Simulation summary

- cubic AgNi₄Sn (F4̄3m, #216): r²SCAN density of states within about 0.2 eV of the Fermi level 1.029 states/eV per atom, shear modulus (Hill average) 41.74 GPa, Young's modulus (Hill average) 115.4 GPa, elastic constant C11 209.8 GPa, elastic constant C12 139.8 GPa, elastic constant C44 46.99 GPa
- rhombohedral V₃N₂ (R3̄c, #167): LDA density of states within about 0.2 eV of the Fermi level 0.730 states/eV per atom
- Ba3Zn2 (P-3m1): PBEsol density of states within about 0.2 eV of the Fermi level 1.163 states/eV per atom, shear modulus (Hill average) 9.93 GPa, Young's modulus (Hill average) 25.16 GPa, elastic constant C11 31.51 GPa, elastic constant C12 11.28 GPa, elastic constant C13 11.22 GPa
- orthorhombic Zr₂Nb₂CO₃ (Cmmm, #65), using the Zr₂Nb₂CN₃ cell parameters: PBEsol density of states within about 0.2 eV of the Fermi level 0.457 states/eV per atom